Calculated properties

At the r2SCAN+rVV10 level, the reaction Zr* + 4 F* + 2 Si(CH3)3(OCH3)(g) → Zr vacancy + ZrF2(OCH3)2(g) + 2 SiF(CH3)3(g) at a top Zr atom (originally bonded to 6 F) on ZrF4 in the amorphous phase (periodic surface cell, 1.39 nm² in area) (remark: this method missed its lab check on which materials etch; one site of one small amorphous model) shows an energy change of the overall reaction per etched atom of 2.72 eV.

According to r2SCAN+rVV10, the reaction Ba* + 2 F* + 2 SiH4(g) → Ba vacancy + BaH2(g) + 2 SiH3F(g) at a top Ba atom (originally bonded to 7 F) on (111)-oriented BaF2 surface (periodic surface cell, 1.48 nm² in area) (remark: this method missed its lab check on which materials etch) has an energy change of the overall reaction per etched atom of 8.54 eV.

At the RPBE//r2SCAN+rVV10 level, the etch reaction AlF3(s) + CF3COOH(g) → AlF2(CF3COO)(g) + HF(g) of solid AlF3 in R-3c (remark: only r2SCAN+rVV10 has a lab check's verdict) shows an energy change of the overall reaction per etched atom of 1.74 eV.

According to HSE06-D3(BJ)//r2SCAN+rVV10, the etch reaction SnF4(s) + 3 Htfac(g) → SnF(tfac)3(g) + 3 HF(g) (tfac = trifluoroacetylacetonate) of solid SnF4 in I4/mmm (remark: only r2SCAN+rVV10 has a lab check's verdict) has an energy change of the overall reaction per etched atom of 1.48 eV.

At the rev-vdW-DF2//r2SCAN+rVV10 level, the reaction Mg* + 2 F* + NMe3(g) → Mg vacancy + MgF2(NMe3)(g) at a top Mg atom (originally bonded to 5 F) on MgF2(110) (1.58 nm² cell) (remark: not checked against measurements) shows an energy change of the overall reaction per etched atom of 4.19 eV.

At the rev-vdW-DF2//r2SCAN+rVV10 level, the reaction Hf* + 4 F* + 4 Ga(NMe2)3(g) → Hf vacancy + Hf(NMe2)4(g) + 4 GaF(NMe2)2(g) at a top Hf atom (originally bonded to 6 F) on amorphous HfF4 (1.39 nm² cell) (remark: r2SCAN+rVV10 missed its lab check on which materials etch; one site of one small amorphous model) shows an energy change of the overall reaction per etched atom of 4.02 eV.

At the RPBE//r2SCAN+rVV10 level, the reaction Mg* + 2 Cl* + Hdmae(g) → Mg vacancy + MgCl(dmae)(g) + HCl(g) (dmae = 2-dimethylaminoethoxide) at a top Mg atom (originally bonded to 5 Cl) on MgCl2(10-14) (1.56 nm² cell) (remark: r2SCAN+rVV10 missed its lab check on which materials etch) shows an energy change of the overall reaction per etched atom of 2.15 eV.

According to RPBE//r2SCAN+rVV10, the reaction Zr* + 4 F* + H2(g) → Zr vacancy + ZrHF3(g) + HF(g) at a top Zr atom (originally bonded to 6 F; already out on the surface, 6.4 Å from its lattice site) on fluorinated monoclinic ZrO2(-111) surface at a F coverage of 18.0 nm⁻² (1.33 nm² cell of a rebuilt version of the surface) (remark: r2SCAN+rVV10 missed its lab check on which materials etch; the surface has many rebuilt forms, and lower ones may exist; the surface is metastable, as it has a lower form) has an energy change of the overall reaction per etched atom of 3.01 eV.

According to RPBE//r2SCAN+rVV10, the etch reaction HfF4(s) + 2 Hdmae(g) → HfF2(dmae)2(g) + 2 HF(g) (dmae = 2-dimethylaminoethoxide) of bulk HfF4 in C2/c (remark: only r2SCAN+rVV10 has a lab check's verdict) has an energy change of the overall reaction per etched atom of 1.17 eV.

According to ωB97M-V//r2SCAN+rVV10, the etch reaction SrF2(s) + 2 NH3(g) → Sr(NH2)2(g) + 2 HF(g) of bulk SrF2 in Fm-3m (remark: only r2SCAN+rVV10 has a lab check's verdict) has an energy change of the overall reaction per etched atom of 7.95 eV.

At the r2SCAN+rVV10 level, the reaction Zn* + 2 F* + H(Me2amd)(g) → ZnF(Me2amd)(g) + HF(g) (Me2amd = N,N'-dimethylacetamidinate) at the added Zn atom (originally bonded to 5 F) on ZnF2(110) carrying one additional ZnF2 formula unit (periodic surface cell, 1.65 nm² in area) (remark: this method missed its lab check on which materials etch) shows an energy change of the overall reaction per etched atom of 2.42 eV.

According to r2SCAN+rVV10, the reaction Ni* + 2 F* + SiH4(g) → Ni vacancy + NiHF(g) + SiH3F(g) at a top Ni atom (originally bonded to 5 F) on (110)-oriented NiF2 surface (periodic surface cell, 1.20 nm² in area) (remark: this method missed its lab check on which materials etch; a structure isn't fully relaxed) has an energy change of the overall reaction per etched atom of 5.49 eV.

According to RPBE//r2SCAN+rVV10, the etch reaction ScF3(s) + 2 PEt3(g) → ScF3(PEt3)2(g) of solid ScF3 in Pm-3m (remark: only r2SCAN+rVV10 has a lab check's verdict) has an energy change of the overall reaction per etched atom of 0.93 eV.

According to rev-vdW-DF2//r2SCAN+rVV10, the reaction Al* + 3 F* + Al(CH3)3(g) → Al vacancy + AlF2(CH3)(g) + AlF(CH3)2(g) at a top Al atom (originally bonded to 3 F and 3 O) on (0001) surface of fluorinated α-Al2O3, 10.2 F atoms/nm² (1.37 nm² cell of a rebuilt version of the surface) (remark: r2SCAN+rVV10 missed its lab check on which materials etch; the surface has many rebuilt forms, and lower ones may exist) has an energy change of the overall reaction per etched atom of 3.65 eV.

At the rev-vdW-DF2//r2SCAN+rVV10 level, the reaction Y* + 3 F* + 3 HCl(g) → YCl3(g) + 3 HF(g) at the added Y atom (originally bonded to 6 F) on YF3(010) carrying one additional YF3 formula unit (periodic surface cell, 1.66 nm² in area) (remark: r2SCAN+rVV10 missed its lab check on which materials etch) shows an energy change of the overall reaction per etched atom of 3.30 eV.

According to HSE06-D3(BJ)//r2SCAN+rVV10, the reaction Co* + 2 HCl(g) + 2 CO(g) → Co vacancy holding 2 H + CoCl2(CO)2(g) at a top Co atom (originally bonded to 5 O) on adsorbate-free CoO(100) (periodic surface cell, 1.42 nm² in area) (remark: not checked against measurements; a structure isn't fully relaxed; another spin state is close in energy) has an energy change of the overall reaction per etched atom of -0.90 eV.

At the r2SCAN+rVV10 level, the reaction Pb* + 2 F* + 2 Hacac(g) → Pb vacancy + Pb(acac)2(g) + 2 HF(g) at a top Pb atom (originally bonded to 7 F) on β-PbF2(111) (1.35 nm² cell) (remark: this method missed its lab check on which materials etch; may include a rearrangement of the surface; the vacancy's form may be peculiar to r2SCAN+rVV10) shows an energy change of the overall reaction per etched atom of 2.50 eV.

According to ωB97M-V//r2SCAN+rVV10, the reaction Hf* + 4 Cl* + 3 Hacnac(g) → Hf vacancy + HfCl(acnac)3(g) + 3 HCl(g) (acnac = 4-iminopent-2-en-2-olate) at a top Hf atom (originally bonded to 4 O and 3 Cl) on chlorinated (-111) facet of m-HfO2 carrying 9.2 Cl per square nanometre (periodic surface cell, 1.31 nm² in area) (remark: r2SCAN+rVV10 missed its lab check on which materials etch; includes the strain of a crowded layer; may include a rearrangement of the surface) has an energy change of the overall reaction per etched atom of 1.12 eV.

At the RPBE//r2SCAN+rVV10 level, the reaction Sn* + 4 F* + 4 SiI4(g) → Sn vacancy + SnI4(g) + 4 SiFI3(g) at a top Sn atom (originally bonded to 5 O and 1 F) on fluorinated (110) face of rutile-phase SnO2 carrying 9.3 fluorine atoms per square nanometer (periodic surface cell, 1.29 nm² in area) (remark: r2SCAN+rVV10 missed its lab check on which materials etch; sensitive to the slab's thickness) shows an energy change of the overall reaction per etched atom of -1.69 eV.

At the ωB97M-V//r2SCAN+rVV10 level, the etch reaction MgO(s) + 2 HCl(g) + 2 THF(g) → MgCl2(THF)2(g) + H2O(g) of solid MgO in Fm-3m (remark: only r2SCAN+rVV10 has a lab check's verdict) shows an energy change of the overall reaction per etched atom of -1.00 eV.

According to RPBE//r2SCAN+rVV10, the etch reaction LiF(s) + 2 NMe3(g) → LiF(NMe3)2(g) of bulk LiF in Fm-3m (remark: only r2SCAN+rVV10 has a lab check's verdict) has an energy change of the overall reaction per etched atom of 1.14 eV.

At the ωB97M-V//r2SCAN+rVV10 level, the reaction La* + 3 F* + 3 CF3COOH(g) → La vacancy + La(CF3COO)3(g) + 3 HF(g) at a top La atom (originally bonded to 9 F) on (0001)-oriented LaF3 surface (periodic surface cell, 1.33 nm² in area) (remark: r2SCAN+rVV10 missed its lab check on which materials etch) shows an energy change of the overall reaction per etched atom of 6.02 eV.

According to HSE06-D3(BJ)//r2SCAN+rVV10, the reaction Ca* + 2 F* + PMe3(g) → Ca vacancy + CaF2(PMe3)(g) at a top Ca atom (originally bonded to 7 F) on CaF2(111) (1.52 nm² cell) (remark: not checked against measurements) has an energy change of the overall reaction per etched atom of 5.56 eV.

According to r2SCAN+rVV10, the reaction Cu* + 2 Cl* + PF3(g) → Cu vacancy + CuCl2(PF3)(g) at a top Cu atom (originally bonded to 4 Cl) on CuCl2(001) (1.67 nm² cell) (remark: not checked against measurements; a lower magnetic state may exist) has an energy change of the overall reaction per etched atom of 2.70 eV.